Computed values

CaPdZnSi2 (I-4m2) by r²SCAN => density 5.14 g/cm^3, formation energy with respect to competing phases -31 meV per atom, energy of cohesion 4.01 eV atom⁻¹, DOS(E_F) 0.27 per eV per atom
NaOH·H2O (P21/c) by r²SCAN+rVV10 => shear modulus G 11 GPa, modulus of elasticity in tension 29 GPa
Rb₈Hg₄InSn₂VTe₁₆ (P4̄2m) by r²SCAN+rVV10 => bulk modulus B 20 GPa
Cs₃C₈ (P6̄m2), (0001) surface plane by r²SCAN+rVV10 => work function φ 1.94 eV
TiP-type ZrP, (202̄1) surface plane by r²SCAN => surface energy 1.56 J m⁻²
ZnAl₂GeAs₄ (I4̄2m) by HSE => net magnetization 0.00 Bohr magnetons per atom
CdZnBe2Te4 (I-4) by r²SCAN+rVV10 => E_f -0.47 eV atom⁻¹
In₂Nb₃Mo₃O₁₂ (Pmm2), (1 0 0) surface plane by PET-MAD, on structures that it relaxed and DFT didn't (remark: on (100), next to O) => MLIP activation barrier E_a for H₂ dissociation from the gas phase at MLIP-optimized geometries 2.48 eV, H₂ dissociation barrier from the adsorbed state, with energies and relaxed structures from a machine-learned interatomic potential 2.64 eV, H₂ dissociation TS energy from a machine-learning potential on structures it optimized 2.48 eV, MLIP energy of adjacent coadsorbed H₂ fragments (MLIP-relaxed structures) 0.45 eV
Ge₁₁Si₆ (I4̄) by HSE => net magnetization 0.00 Bohr magnetons per atom
Sc₇B₂N₅H₂ (R3m) by r²SCAN => E_f -1.66 eV atom⁻¹
Cs₃Ga₂BTe₂S₄ (C2/c) by r²SCAN+rVV10 => net magnetization 0.00 Bohr magnetons per atom
Mg₃Al₁₄O₂₄ (Cm) by r²SCAN => V/N 9.4 Å3/atom
Fe₆Ge₂P (P6̄2m), (101̄0) surface plane by r²SCAN => work function φ 4.59 eV
zircon-type ZrSiO₄, point defect Agᵢ by r²SCAN, against HSE06's band edges => position of the defect's donor level below E_CBM 1.23 eV, acceptor ionization energy 5.21 eV, energy separation between the deepest defect level and the nearest band edge 1.46 eV
LiIn₄Al₃As₆Te₂ (P4̄m2) by r²SCAN+rVV10 => E_f -0.52 eV atom⁻¹
Al₇IrW₁₂O₄₈ (P1) by r²SCAN => density 5.24 g/cm^3, formation energy with respect to competing phases 85 meV per atom, energy of cohesion 6.32 eV atom⁻¹
ThTiN₂ (Pmmn) by r²SCAN => shear modulus G 122 GPa, modulus of elasticity in tension 308 GPa
BaBi(BO₃)(TeO₃) (R3) by r²SCAN => calculated direct band gap 3.86 eV
Sc3TiRh4SbTe3 (P-43m) by HSE => calculated VBM–CBM gap 1.23 eV
Ta₃Ni₂Si (Fd3̄m) by r²SCAN => calculated VBM–CBM gap 0.00 eV
Li6BaCa3P2N8 (P-3m1) by r²SCAN => shear modulus G 63 GPa, modulus of elasticity in tension 148 GPa
ZrIrAl (P6₃/mcm) by HSE => E_f -1.05 eV atom⁻¹
WMo3BC3 (P-6m2) by r²SCAN => V/N 10.6 Å3/atom
TiMoAl₂Si₂ (F222) by RPBE (remark: −1.51 eV on another face) => E_ads of CO (RPBE) -1.99 eV